Simulation summary

With r2SCAN, we obtain for LaPt2Ge (space group P6_3/mmc) a formation energy of -0.97 eV per atom.
With r²SCAN+rVV10, we obtain for CrSn3P4 (space group P-3) a volume of 23.0 Å³ per atom.